r²SCAN run on ZrCo3B2 [#191], (10-10)-oriented surface, ZrCo-terminated, with B beneath finished: work function = 4.8 eV
r²SCAN run on Ca2HfS4 [#65], (201)-oriented surface, S-terminated, with Ca2HfS2 beneath, from the bulk band edges finished: ionization potential = 5.5 eV
r²SCAN run on CaNi2Si2 [#139], (103)-oriented surface, Ni-terminated, with Si beneath finished: work function = 3.8 eV
r²SCAN with HSE06 band edges run on Zn4V2O9 [#4], interstitial vanadium, Δμ at the growth limit of lowest defect ΔHf (remark: further charges may be stable) finished: formation energy with Fermi level at valence band top (charge +5) = -7.21 eV, formation energy with Fermi level at valence band top (charge +4) = -6.39 eV, formation energy with Fermi level at valence band top (charge +3) = -4.75 eV, formation energy with Fermi level at valence band top (charge +2) = -2.33 eV, formation energy with Fermi level at valence band top (charge +1) = 0.29 eV
r²SCAN with HSE06 band edges run on PdSO4 (palladous sulfate) [#15], oxygen-site chlorine, frac. coords [0.01, 0.22, 0.09], Wyckoff symbol 8f finished: zero phonon line (hole capture at charge 0) = 1.59 eV, relaxation energy (hole capture at charge 0) = 0.84 eV, mean phonon energy (hole capture at charge 0) = 30 meV, lower bound on the Huang Rhys factor (hole capture at charge 0) = 28.2, classical barrier to nonradiative capture (hole capture at charge 0) = 0.17 eV, emission peak if radiative (hole capture at charge 0) = 0.75 eV
HSE06 run on monoclinic hafnium(IV) oxide, defect pair of hafnium-site tin and copper in an interstitial position finished: binding energy (positive if they attract) (Fermi level at the host's own trapped hole's level) = 0.08 eV, binding energy (positive if they attract) (Fermi level at mid-gap) = 0.09 eV, binding energy (positive if they attract) (between neutral defects) = 0.83 eV
r²SCAN run on La3Cr2N6 [#139], (001)-oriented surface, N-terminated, with La beneath finished: moment within spheres of topmost atoms (Cr) = 1.04 μB
HSE06 run on In0.933B0.067N [#186], substitutionally disordered alloy finished: theoretical band gap = 0.3 eV
HSE06 run on Mn2TiO6 [#162], (0001)-oriented surface, terminated by a half layer of Ti, with 3 O beneath, from the bulk band edges finished: electron affinity = 6.6 eV
r²SCAN+rVV10 with HSE06 band edges run on Sr3Te2S [#139], vacant sulfur site, Δμ at the growth limit of lowest defect ΔHf (remark: further charges may be stable) finished: formation energy with Fermi level in mid gap = -0.82 eV
PBE0 run on ordered Hf0.5Zr0.5O2 [#7], defect pair of hafnium-site tantalum and hydrogen in an interstitial position, alloy with ordered site occupancy finished: binding energy (positive if they attract) (Ta_Hf(+1) + H_i(+1) → Ta_Hf–H_i(+2)) = -0.12 eV, binding energy (positive if they attract) (Ta_Hf(+1) + H_i(-1) → Ta_Hf–H_i(0)) = 0.36 eV, binding energy (positive if they attract) (Ta_Hf(0) + H_i(-1) → Ta_Hf–H_i(-1)) = 0.25 eV, binding energy (positive if they attract) (Ta_Hf(-1) + H_i(-1) → Ta_Hf–H_i(-2)) = 0.42 eV
HSE06 run on zincblende gallium(III) antimonide [#216], antisite gallium on the antimony sublattice (remark: Ga_Sb(0) may not be converged; Ga_Sb(-1) may not be converged) finished: transition level above valence band (0/-1) = 0.09 eV, transition level below conduction band (0/-1) = 0.67 eV